compound & symmetry & theory & result \\
\hline
CoPd5 & Cmmm & EAM (force field) & shear modulus (Hill average) 57.95 GPa; Young's modulus (Hill average) 158.7 GPa; Poisson's ratio (Hill average) 0.369; longitudinal speed of sound in a polycrystal 4.931 km/s; transverse speed of sound in a polycrystal 2.244 km/s; elastic Debye temperature 310.9 K \\
Cd2Hg2ZnS5 & R3m & DFT-PBEsol & shear modulus (Hill average) 18.37 GPa; Young's modulus (Hill average) 50.22 GPa; elastic constant C11 89.81 GPa; elastic constant C12 48.07 GPa; elastic constant C13 46.28 GPa \\